gas-phase dissociative ionization e⁻ + CH2NHMe → NHMe⁺ (rearranged) + CH2 + 2 e⁻, parent molecule: methylaminomethyl radical by r2SCAN-D4//ωB97X-D3(BJ) (remark: not checked against measurements) → thermochemical threshold energy at 0 K 10.18 eV
dissociative electron attachment to gas-phase AlH3(C2H4) yielding H⁻ and AlH2(C2H4) by B2GP-PLYP-D3(BJ)//ωB97X-D3(BJ) (remark: not checked against measurements) → thermochemical threshold energy at 0 K 2.29 eV
gas-phase dissociative ionization e⁻ + Ru(acac)2(CO) → Ru(acac)2⁺ + CO + 2 e⁻, acac: acetylacetonato by PBE0-D3(BJ)//ωB97X-D3(BJ) (remark: not checked against measurements; an electronic state is unsure) → thermochemical threshold energy at 0 K 8.13 eV
gas-phase dissociative ionization e⁻ + InMe2Br → InMe2 + Br⁺ + 2 e⁻ by PBE0-D3(BJ)//ωB97X-D3(BJ) (remark: not checked against measurements) → thermochemical threshold energy at 0 K 15.53 eV
gas-phase dissociative electron attachment e⁻ + Co(CO)(NO)(SMe2) → Co(CO)(NO)⁻ + Me2S by PBE0-D3(BJ)//ωB97X-D3(BJ) (remark: not checked against measurements) → thermochemical threshold energy at 0 K -0.27 eV
gas-phase dissociative electron attachment e⁻ + Al(OMe)3 → Al(OMe)2 + OCH3⁻ by ωB97M-V//ωB97X-D3(BJ) (remark: not checked against measurements) → thermochemical threshold energy at 0 K 3.47 eV
gas-phase dissociative electron attachment e⁻ + GeEtCl3 → GeCl3 + C2H5⁻ by ωB97M-V//ωB97X-D3(BJ) (remark: not checked against measurements) → thermochemical threshold energy at 0 K 3.48 eV
gas-phase dissociative electron attachment e⁻ + Ta(NtBu)(NEt2)3 → Ta(NtBu)(NEt2)2⁻ + NEt2 by PBE0-D3(BJ)//ωB97X-D3(BJ) (remark: not checked against measurements) → thermochemical threshold energy at 0 K 3.48 eV
H-loss channel giving C2HF⁻ in DEA to gaseous CHF=CH, parent molecule: 2-fluorovinyl radical by PBE0-D3(BJ)//ωB97X-D3(BJ) (remark: not checked against measurements) → thermochemical threshold energy at 0 K 2.34 eV
gas-phase ion-pair formation e⁻ + NiCpH → NiCp⁺ + H⁻ + e⁻ by B2GP-PLYP-D3(BJ)//ωB97X-D3(BJ) (remark: not checked against measurements) → thermochemical threshold energy at 0 K 9.07 eV
the gas-phase dissociative electron attachment e⁻ + SnMe3(tBu) → SnMe2(tBu) + CH3⁻ by B2GP-PLYP-D3(BJ)//ωB97X-D3(BJ) (remark: not checked against measurements) → thermochemical threshold energy at 0 K 2.96 eV
the gas-phase dissociative electron attachment e⁻ + SiH2ClBr → SiHClBr + H⁻ by r2SCAN-D4//ωB97X-D3(BJ) (remark: not checked against measurements) → thermochemical threshold energy at 0 K 2.95 eV
formation of the CCl2I⁺/Cl⁻ ion pair in electron collisions with free CCl3I molecules by PBE0-D3(BJ)//ωB97X-D3(BJ) (remark: not checked against measurements) → thermochemical threshold energy at 0 K 7.07 eV
the gas-phase dissociative ionization e⁻ + Y(iPr-fmd) → Y⁺ + iPr-fmd + 2 e⁻, iPr-fmd: N,N'-diisopropylformamidinato by ωB97M-V//ωB97X-D3(BJ) (remark: not checked against measurements; a ground state's spin is unsure; spin-contaminated) → thermochemical threshold energy at 0 K 10.75 eV
dissociative electron capture by gaseous V(O)H2 to give VH2⁻ and atomic oxygen by PBE0-D3(BJ)//ωB97X-D3(BJ) (remark: not checked against measurements) → thermochemical threshold energy at 0 K 5.24 eV
dissociative electron attachment to gas-phase HCO yielding O⁻ and CH by B2GP-PLYP-D3(BJ)//ωB97X-D3(BJ) (remark: not checked against measurements) → thermochemical threshold energy at 0 K 6.87 eV